Computed values

Tb/GaN(0001) interface | r²SCAN with HSE06 band edges (remark: this method failed its lab check; 4f levels left out) | n-SBH: 1.04 eV | p-SBH: 2.11 eV
a-Al2O3 covered by crystalline HfTaN2, with 4.5 O/nm² at the interface | r2SCAN (remark: a learned potential made the glass; this method failed its lab check) | effective work function (EWF): 4.420 eV
Pm-3m Ti3AlN(100) on I-42m Cu2ZnSiTe4(001) | r²SCAN+rVV10 (remark: this method failed a lab check: work of separation) | work of separation W_sep: 1.63 J/m2
B_Ge or B_Si at the SiO2/Si0.75Ge0.25(001) interface, 1.66×10¹⁴ per cm² | HSE06 (remark: energies inside the insulator are largely the cost of charging the slab; an idealized interface; this method failed its lab check) | substitutional impurity energy on the silicon site in the bulk region of Si0.75Ge0.25, referenced to the principal interface site: 0.40 eV | energy difference ΔE (Si site in the 2nd Si0.75Ge0.25 atomic plane minus main interfacial site): 0.00 eV